Simulation summary

| crystal | space group | system | functional | remark | result |
|---|---|---|---|---|---|
| Y atom inserted into amorphous LaAlO₃ | - | Fermi energy at midgap | r²SCAN | not checked against measurements; a learned potential made the glass | charge state with the lowest formation energy 3 e |
| In atom inserted into amorphous Zn₂SiO₄ | - | Fermi energy at midgap | DD-PBE0 on r2SCAN geometries | not checked against measurements; a learned potential made the glass | charge state with the lowest formation energy 3 e |
| an extra In atom in amorphous HfO2 | - | Fermi level at mid-gap | HSE06 on r2SCAN geometries | not checked against measurements; a learned potential made the glass | charge state with the lowest formation energy 3 e |
| an extra Co atom in amorphous ZrSiO4 | - | Fermi level at mid-gap | PBEsol on r2SCAN geometries | not checked against measurements; a learned potential made the glass | charge state with the lowest formation energy 2 e |
| an extra Ti atom in amorphous Ga2O3 | - | Fermi level at mid-gap | r2SCAN+rVV10 on r2SCAN geometries | not checked against measurements; a learned potential made the glass | charge state with the lowest formation energy 4 e |
| W atom inserted into amorphous HfAl₂O₅ | - | Fermi energy at midgap | PBEsol on r2SCAN geometries | not checked against measurements; a learned potential made the glass; a higher charge may be more stable | charge state with the lowest formation energy 4 e |
| an extra Au atom in amorphous Si3N4 | - | Fermi level at mid-gap | DD-PBE0 on r2SCAN geometries | not checked against measurements; a learned potential made the glass; no lower charge was tried; the guest binds to a flaw of the glass in some cells | charge state with the lowest formation energy 1 e |
| extra La atom in densified amorphous SiO₂ | - | Fermi energy at midgap | HSE06 on r2SCAN geometries | not checked against measurements; the glass is a bond-switching model | charge state with the lowest formation energy 1 e |
| extra Rh atom in H-free amorphous silicon oxycarbide with 9% C | - | Fermi energy at midgap | r²SCAN | not checked against measurements; the glass is a bond-switching model | charge state with the lowest formation energy 0.00 e |
| Co atom inserted into amorphous GeS₂ | - | Fermi energy at midgap | r2SCAN+rVV10 on r2SCAN geometries | not checked against measurements; a learned potential made the glass; the guest binds to a flaw of the glass in some cells | charge state with the lowest formation energy 0.00 e |
| an extra Ir atom in amorphous Al2SiO5 | - | Fermi level at mid-gap | r2SCAN+rVV10 on r2SCAN geometries | not checked against measurements; a learned potential made the glass | charge state with the lowest formation energy 0.00 e |
| an extra Ni atom in phosphosilicate glass with one P to eight Si | - | Fermi level at mid-gap | HSE06 on r2SCAN geometries | not checked against measurements; the glass is a bond-switching model | charge state with the lowest formation energy 1 e |
| Mg atom inserted into amorphous Si₄O₅N₂ | - | Fermi energy at midgap | r²SCAN | not checked against measurements; a learned potential made the glass; no lower charge was tried | charge state with the lowest formation energy 0.00 e |
| an extra Mo atom in amorphous WO3 | - | Fermi level at mid-gap | DD-PBE0 on r2SCAN geometries | not checked against measurements; a learned potential made the glass | charge state with the lowest formation energy 6 e |
| La atom inserted into amorphous Y₂Si₂O₇ | - | Fermi energy at midgap | HSE06 on r2SCAN geometries | not checked against measurements; a learned potential made the glass | charge state with the lowest formation energy 3 e |
| carborundum | P6₃mc | substitutional Nb on the Si site at the C core of the basal 30° Shockley partial dislocation, 4H polytype, Burgers vector 1/3⟨1-100⟩, line along ⟨11-20⟩, glide plane (0001), core structure: glide set, with its core atoms paired along the line, one defect per 12.3 Å of line | HSE06 on r2SCAN geometries | not checked against measurements | thermodynamically stable defect charge state at the core, midgap Fermi level -1 e; ground-state charge of the defect in bulk material away from the dislocation, EF at the middle of the band gap 1 e; ε(+1/-1) − E_VBM,bulk at the core 1.49 eV; charge transition level ε(+1/0) in the bulk, relative to the VBM 2.09 eV; charge transition level ε(0/-1) in the bulk, relative to the VBM 2.82 eV |
| extra germanium atom in CH₂-bridged organosilicate glass (SiCOH) with a CH₂ bridge fraction of 0.25 | - | Fermi energy at midgap | r²SCAN | not checked against measurements; the glass is a bond-switching model; no lower charge was tried | charge state with the lowest formation energy 0.00 e |
| Sn interstitial defect in hydrogenated a-C with 36 at.% H | - | Fermi energy at midgap | r²SCAN | not checked against measurements; the glass is a bond-switching model; no lower charge was tried | charge state with the lowest formation energy 0.00 e |
| one Tl atom dissolved in the fluorosilicate dielectric (SiOF) with 7% F | - | Fermi energy at midgap | r²SCAN | not checked against measurements; the glass is a bond-switching model | charge state with the lowest formation energy 1 e |
| gallium monophosphide | F4̄3m | Mg substituting for Ga at the P core of a 30° Shockley partial, Burgers vector 1/6⟨112⟩, line along ⟨110⟩, glide plane (111), core structure: glide set, with its core atoms paired along the line, one defect per 15.4 Å of line | HSE06 on r2SCAN geometries | not checked against measurements | thermodynamically stable defect charge state at the core, midgap Fermi level -1 e; ground-state charge of the defect in bulk material away from the dislocation, EF at the middle of the band gap -1 e |
| an extra Ag atom in amorphous Al3O3N | - | Fermi level at mid-gap | PBEsol on r2SCAN geometries | not checked against measurements; a learned potential made the glass | charge state with the lowest formation energy 1 e |
| gallium monoarsenide | F4̄3m | substitutional Sb on the As site at the Ga core of the Lomer edge dislocation, Burgers vector 1/2⟨110⟩, line along ⟨110⟩, glide plane (001), core structure: 5/7 ring, one defect per 16.0 Å of line | HSE06 on r2SCAN geometries | not checked against measurements; the crystal between the cell's cores is strongly sheared | stable q (core site, EF 47% of the way from VBM to CBM) 0.00 e; equilibrium charge state q in the bulk for EF = E_VBM + 47% of Eg 0.00 e |
| Co atom inserted into amorphous MgSiO₃ | - | Fermi energy at midgap | r²SCAN | not checked against measurements; a learned potential made the glass | charge state with the lowest formation energy 1 e |
| boron monoarsenide | F4̄3m | substitutional Ge on the As site at the As-core 90° Shockley partial, Burgers vector 1/6⟨112⟩, line along ⟨110⟩, glide plane (111), core structure: glide set, with the double-period reconstruction, one defect per 13.5 Å of line | HSE06 on r2SCAN geometries | not checked against measurements | stable q (core site, EF 46% of the way from VBM to CBM) -1 e; equilibrium charge state q in the bulk for EF = E_VBM + 46% of Eg -1 e |
| an extra Ir atom in organosilicate glass (SiCOH) with one methyl group to each Si | - | Fermi level at mid-gap | DD-PBE0 on r2SCAN geometries | not checked against measurements; the glass is a bond-switching model | charge state with the lowest formation energy 0.00 e |
| Mo atom inserted into amorphous Y₂O₃ | - | Fermi energy at midgap | r²SCAN | not checked against measurements; a learned potential made the glass | charge state with the lowest formation energy 3 e |
| Cr atom inserted into amorphous InGaZnO₄ | - | Fermi energy at midgap | HSE06 on r2SCAN geometries | not checked against measurements; a learned potential made the glass | charge state with the lowest formation energy 3 e |
| extra Ga atom in low-density amorphous SiO₂ | - | Fermi energy at midgap | r2SCAN+rVV10 on r2SCAN geometries | not checked against measurements; the glass is a bond-switching model | charge state with the lowest formation energy 1 e |
| Rh atom inserted into amorphous HfAl₂O₅ | - | Fermi energy at midgap | HSE06 on r2SCAN geometries | not checked against measurements; a learned potential made the glass | charge state with the lowest formation energy 1 e |
| an extra Ir atom in amorphous SiO2 of ordinary density, built by bond switching | - | Fermi level at mid-gap | DD-PBE0 on r2SCAN geometries | not checked against measurements; the glass is a bond-switching model | charge state with the lowest formation energy 0.00 e |
| Sc dissolved interstitially in low-k organosilicate glass (SiCOH) with two CH3 groups for every three Si | - | Fermi energy at midgap | DD-PBE0 on r2SCAN geometries | not checked against measurements; the glass is a bond-switching model; a higher charge may be more stable | charge state with the lowest formation energy 1 e |
| Zn atom inserted into amorphous SrTiO₃ | - | Fermi energy at midgap | PBEsol on r2SCAN geometries | not checked against measurements; a learned potential made the glass | charge state with the lowest formation energy 2 e |